Computed values

We ran MACE-MPA-0 (machine-learned potential) on SrZrAsPO8 [Cm] (remark: doubtful: the cell and its end members may not have kept one structure) and found that its energy of mixing from SrZrP2O8 and SrZrAs2O8 in the C2/m structure is 3.476 meV/atom.